Simulation summary

Task: estimate the r2SCAN result for BaRh2Si2 (barium rhodium silicide) (C2/c).
Answer: mean atomic volume 20.8 Å3/atom

Q: What does derived from r²SCAN and from AFQMC on cohesion (with the RPA's size correction) give for calcite-type aluminum orthoborate (R-3c)?
A: The AFQMC cohesive energy density is 0.834 eV/Å³.